DFT results

When S interstitial migration in TaN [P6̄m2] (at the energy minimum S displaces one N atom and sits on its lattice site) is calculated with RPBE on rescaled r2SCAN geometries (remark: not checked against measurements; the small cell strains the interstitial, raising its energy; the small cell strains the saddle, raising its energy; a lower path may have been missed), the migration barrier for diffusion within the (001) plane (without zero-point energy) is 4.44 eV and the migration barrier for diffusion within the (001) plane (with zero-point energy from r2SCAN) is 4.42 eV.
We ran PBEsol on rescaled r2SCAN geometries on Ar migration by the interstitial mechanism in IrSi [Pnma] (on the way Ar takes a site of Si and pushes that atom out) (remark: not checked against measurements; the small cell strains the interstitial, raising its energy; the small cell strains the saddle, raising its energy; a lower path may have been missed) and found that its migration barrier for diffusion within the (001) plane (without zero-point energy) is 2.92 eV and its migration barrier for diffusion within the (001) plane (with zero-point energy from r2SCAN) is 2.91 eV.
We ran RPBE on rescaled r2SCAN geometries on He interstitial migration in Ni₂Al₃ [P3̄m1] (remark: not checked against measurements) and found that its migration barrier for diffusion within the (001) plane (without zero-point energy) is 2.25 eV and its migration barrier for diffusion within the (001) plane (with zero-point energy from r2SCAN) is 2.21 eV.
We ran PBEsol on rescaled r2SCAN geometries on O interstitial migration in W₂C [P3̄1m] (remark: not checked against measurements) and found that its migration barrier for diffusion within the (001) plane (without zero-point energy) is 0.81 eV and its migration barrier for diffusion within the (001) plane (with zero-point energy from r2SCAN) is 0.77 eV.